Simulation summary

[r2SCAN+rVV10//rev-vdW-DF2] the reaction CHNH* → CNH* + H* on Al/Co-terminated CoAl(110) (remark: not checked against measurements; the slab's lower magnetic state isn't used): reaction energy (each species adsorbed separately) = -0.09 eV